DFT results

1. amorphous ZnSnO3, reaction Zn-O + HCl → Zn-Cl + H-O of one molecule with one Zn-O bond, at one 2.1 Å bond picked as typical, with the attacked Zn bonded to 6 O, and the leaving O to 3 Zn and 1 Sn at angles of 89°, 107° and 148° to the bond, in the product: r2SCAN+rVV10 (remark: a learned potential made the glass; other bonds change too; the molecule falls apart with no barrier) Zn···O separation of the attacked centre and the leaving atom 3.15 Å, interatomic distance from the attacked Zn center to the Cl of the reacting molecule 2.48 Å, distance between the Cl of the molecule and the transferred H 2.40 Å, internuclear distance r from the migrating H to the leaving-group O 1.02 Å